* zinc-blende GeSi in F-43m, Ru on Si's site, ordered model, neutral: DFT-PBEsol (remark: from a small supercell, whose images affect the defect strongly) distance from Ru to Ge (the 4 nearest Ge) 2.37 Å, stretching force constant between Ru and Ge (the 4 nearest Ge) 9.9 eV/Å²